First-principles data

When Se diffusion along the Σ5 (210)[001] symmetric tilt grain boundary in fcc Ag is calculated with r2SCAN (remark: this method missed its lab check), the migration energy of the Se–vacancy pair on Ag sites along [001] is 0.61 eV.